Calculated properties

When AcNaPo₂ (R3̄m, No. 166) (element: Na) is calculated with r2SCAN, harmonic, the root-mean-square displacement of Na along one axis at 298 K by r2SCAN is 0.187 Å.